1. brucite MDH in P-3m1, trigonal: r2SCAN+rVV10 magnetization M 0.00 μ_B/atom
2. Pt<sub>4</sub>Si in P4/nmm, tetragonal: r2SCAN meta-GGA magnetization M 0.00 μ_B/atom
3. Ca<sub>2</sub>MgCu<sub>2</sub> in P4/mbm, tetragonal: r2SCAN+rVV10 magnetization M 0.00 μ_B/atom
4. Na<sub>2</sub>PtTe<sub>2</sub> in Cmc2<sub>1</sub>, orthorhombic: r2SCAN+rVV10 magnetization M 0.00 μ_B/atom
5. LuYO<sub>2</sub>(O<sub>2</sub>) in Cm, monoclinic: r2SCAN+rVV10 magnetization M 0.00 μ_B/atom
6. BeCdGe<sub>2</sub>P<sub>4</sub> in I-4, tetragonal: r2SCANh magnetization M 0.00 μ_B/atom
7. chalcopyrite AgGaSe2 in I-42d: HSE06+D3 magnetization M 0.00 μ_B/atom
8. Al<sub>2</sub>VO<sub>5</sub> in Cmcm, orthorhombic: r2SCAN+U+rVV10 (remark: the magnetic order is undecided) magnetization M 0.12 μ_B/atom
9. Ba<sub>2</sub>O(SeO<sub>4</sub>) in P2<sub>1</sub>/c, monoclinic: r2SCAN meta-GGA magnetization M 0.00 μ_B/atom
10. HoTaN<sub>2</sub> in R-3m, rhombohedral: r2SCAN meta-GGA (remark: 4f moments left out) magnetization M 0.00 μ_B/atom
11. K<sub>2</sub>AuBi in Cmcm, orthorhombic: r2SCAN+rVV10 magnetization M 0.00 μ_B/atom
12. Pd<sub>3</sub>AuSn<sub>2</sub> in P-3m1, trigonal: r2SCAN meta-GGA magnetization M 0.00 μ_B/atom
13. Ag<sub>2</sub>HgSnSe<sub>2</sub>S<sub>2</sub> in P1, triclinic: r2SCAN+rVV10 magnetization M 0.00 μ_B/atom
14. Ta<sub>16</sub>AgC<sub>8</sub>As<sub>7</sub> in P-6m2, hexagonal: r2SCAN meta-GGA magnetization M 0.00 μ_B/atom
15. La<sub>17</sub>Sn<sub>6</sub>RuO<sub>36</sub> in P1, triclinic: r2SCAN meta-GGA (remark: the magnetic order is undecided) magnetization M 0.08 μ_B/atom
16. GeSi2S6 in I-42d: r2SCAN+rVV10 magnetization M 0.00 μ_B/atom
17. W<sub>3</sub>Re in Fm-3m, cubic: DFT (PBEsol) magnetization M 0.00 μ_B/atom
18. Ba<sub>2</sub>YAgO<sub>4</sub> in P4/mmm, tetragonal: r2SCAN meta-GGA magnetization M 0.00 μ_B/atom
19. Sc<sub>3</sub>SnB in Pm-3m, cubic: r2SCAN meta-GGA magnetization M 0.00 μ_B/atom
20. YB3O6 in Ibam: r2SCAN meta-GGA magnetization M 0.00 μ_B/atom
21. Hf<sub>2</sub>ZrN<sub>2</sub> in R-3m, rhombohedral: r2SCAN meta-GGA magnetization M 0.00 μ_B/atom
22. Ba<sub>2</sub>GdMoO<sub>6</sub> in C2/m, monoclinic: r2SCAN+U magnetization M 0.00 μ_B/atom
23. Ti5Nb in Cm: r2SCAN meta-GGA magnetization M 0.00 μ_B/atom
24. YBi<sub>2</sub>O<sub>4</sub>Br in P4/mmm, tetragonal: r2SCAN meta-GGA magnetization M 0.00 μ_B/atom
25. CaZn<sub>2</sub>As<sub>2</sub> in P-3m1, trigonal: r2SCAN meta-GGA magnetization M 0.00 μ_B/atom
26. CuPt-ordered GaAlAs2 in R3m: HSE06 hybrid DFT magnetization M 0.00 μ_B/atom
27. CuCdAlTe3 in Cm: r2SCAN meta-GGA magnetization M 0.00 μ_B/atom
28. Mg<sub>7</sub>Zn<sub>24</sub>SnO<sub>32</sub> in P1, triclinic: r2SCANh magnetization M 0.00 μ_B/atom
29. TiTa<sub>14</sub>W in Cmmm, orthorhombic: DFT (PBEsol) magnetization M 0.00 μ_B/atom
30. CsCl-type TmAu in Pm-3m: r2SCAN meta-GGA (remark: 4f moments left out) magnetization M 0.00 μ_B/atom
31. RhCuGa2 in Cmme: r2SCAN meta-GGA magnetization M 0.00 μ_B/atom
32. Mg<sub>15</sub>TiSi<sub>8</sub>O<sub>32</sub> in R-3m, rhombohedral: r2SCAN0 (remark: the magnetic order is undecided) magnetization M 0.04 μ_B/atom